Compound; Space group; Theory; Lowest optical phonon at the zone centre (negative if imaginary) [cm⁻¹]
FeYF6; No. 225; PBEsol; 31.45